DFT-HSE06 gives the point defect V_Ga^0 in tetragonal InGa2AlSb4 (P-4m2) (32 atoms/cell) (remark: doubtful) a net magnetic moment of the simulation cell (spin only) of 0.250 Bohr magnetons and a maximum spin magnetic moment on a single atom of 0.023 Bohr magnetons. SCAN+rVV10 gives trigonal BaV2F6 (P-31m) (remark: not the ground state) a maximum spin magnetic moment on a single atom of 2.696 Bohr magnetons. r2SCAN+D3(BJ) gives Zn17BS18 (R3m) (remark: doubtful: the moment doesn't fit the electron count, so bands are partly filled on this k-mesh) a maximum spin magnetic moment on a single atom of 0.104 Bohr magnetons. OFR2 gives monoclinic Sc2V2O7 (C2/m) a maximum spin magnetic moment on a single atom of 0.985 Bohr magnetons. r2SCAN+D3(BJ) gives tetragonal Zr3Te2 (I4/mmm) a unit-cell edge length a of 3.748 Å and a unit-cell parameter c of 18.07 Å. DFT-PBEsol predicts that the point defect Sn_Al in AuCu3-type uranium trialuminide (1 of 24 replaced) (remark: not the ground state) has a substitutional energy of -0.18 eV. DFT-HSE06 gives the point defect Au_Zn in hexagonal zinc telluride (ZnTe) (P6_422) (1 of 12 replaced) a calculated largest spacing between adjacent energy levels near the Fermi level of 0.976 eV and a calculated occupied-unoccupied gap of 0.000 eV. Experiment gives undoped ZnTe (F-43m) a band gap of 2.26 eV (bulk). DFT-r2SCAN gives the (010) face of monoclinic LiCrGe2O6 (C2/c) (thickness t = 8.5 Å) a calculated electronic band gap of 1.45 eV. HSEsol predicts that the (10-11) face of ilmenite-type zinc metagermanate (thickness t = 8.2 Å) has an IP of 8.31 eV. DFT-PBEsol predicts that the point defect Ge_O (next to 2 V) in cubic hafnium pyrovanadate (HfV2O7) (Pa-3) (1 of 28 replaced) has a substitutional energy of 6.99 eV. DFT-PBEsol gives the (11-20) face of rhombohedral La4N2O (R-3m) (thickness t = 5.4 Å) a surface energy of 1.06 J m-2. vdW-DF3-opt2 gives the (100) face of orthorhombic PbCd4Te5 (Imm2) (thickness t = 4.6 Å) an IP of 5.61 eV. MS-PBEl gives the point defect Sb_Si (site 4 of 5) in trigonal MoSi5C6 (P3m1) (1 of 20 replaced) (remark: doubtful: it includes the strain energy of another functional's geometry) a substitutional energy of 3.84 eV. DFT-HSE06 gives monoclinic Fe4CoGa (Cm) a heat of formation of -0.23 eV per atom. DFT-HSE06 predicts that the point defect Ga_Ge in orthorhombic copper germanium selenide (1 of 5 replaced) has an electronic DOS in a window of about ±0.4 eV centered on the Fermi energy of 0.159 states/eV per atom. DFT-HSE06 gives the point defect Co_Al (site 3 of 3) in h-TiAl2 (1 of 24 replaced) an electronic DOS in a window of about ±0.4 eV centered on the Fermi energy of 0.389 states/eV per atom. DFT-r2SCAN predicts that the point defect Al_As^0 in tetragonal Ga4AlP4As (I-4m2) (50-atom supercell, referenced to the pure elements) has an E_f of 3.12 eV. DFT-HSE06 gives the (100) face of tetragonal Fe2PtNi (I-4m2) (thickness t = 5.5 Å) a calculated electronic band gap of 0.00 eV. DFT-r2SCAN predicts that AuCu2Zn (I4/mmm) has an electronic DOS in a window of about ±0.2 eV centered on the Fermi energy of 0.272 states/eV per atom and an average Fermi velocity of 12.14 10⁵ m/s. HSEsol gives monoclinic In3GaSb4 (C2) an electronic DOS in a window of about ±0.4 eV centered on the Fermi energy of 0.370 states/eV per atom. DFT-HSE06 predicts that the point defect Mg_Al^0 (site 2 of 3) in tetragonal Ca2MgAu3Al4 (P-4m2) (30-atom supercell, referenced to the pure elements) (remark: doubtful: it includes the strain energy of another functional's geometry) has an E_f of 0.24 eV. DFT-r2SCAN gives the point defect V_P^0 in tetragonal BaPd4BiP2 (P4/mmm) (32 atoms/cell) an avg. 1NN radial relaxation around the defect (+ outward, − inward) of -0.067 Å and a largest displacement magnitude among host-lattice atoms of 0.082 Å. DFT-HSE06 predicts that a neutral Hg-on-Cl antisite (site 2 of 3) in Hg2AsCl2 (C2/m) (40-atom cell, from the pure elements) (remark: doubtful: it includes the strain energy of another functional's geometry) has an E_f of 2.19 eV. optB88-vdW predicts that the point defect V_La^0 (next to 3 Au, 1 La and 12 Ni) in monoclinic La3Ni8Au (Cm) (36-atom supercell, referenced to the pure elements) (remark: doubtful: it includes the strain energy of another functional's geometry) has an E_f of 1.23 eV.